| Crystal | Space group | Case | Theory | Remark | Net spin moment of the cell [μB] | Largest spin moment on one atom [μB] |
|---|---|---|---|---|---|---|
| fergusonite LaNbO4 | - | substitutional Ru impurity at the Nb site, 1 in 4 | r2SCAN | - | 1 | 0.541 |
| tetragonal BaLa2PdO5 | P4/mbm, #127 | substitutional Fe impurity at the Pd site, 1 in 4 | PBEsol+U | - | 4 | 3.639 |
| monoclinic La3Y2ScO9 | Cm, #8 | substitutional Zr impurity at the Y site (site 2 of 2), 1 in 4 | rMS-RPBEl | - | 0.999 | 0.089 |
| Eu2OI2 | Ibam | Cl substituting for O, 1 in 6 | PBEsol | doubtful | 84.78 | 6.715 |
| tetragonal Cs2HfBrI5 | I4mm, #107 | neutral Hf interstitial, 36-atom cell | AM05 | - | 2 | 0.990 |
| trigonal Ga8TeSe5S2 | P3m1, #156 | neutral S on the Ga site (site 7 of 8), 48-atom cell | r2SCAN+rVV10 | - | 0.912 | 0.219 |
| trigonal Ga5Al3P3As5 | P3m1, #156 | substitutional Si impurity at the Ga site (site 1 of 5), 1 in 15 | r2SCAN | doubtful | 0.372 | 0.056 |
| Na2CaP2O7 | P-1 | neutral P vacancy (site 1 of 2), 48-atom cell | SOGGA | - | 5 | 1.269 |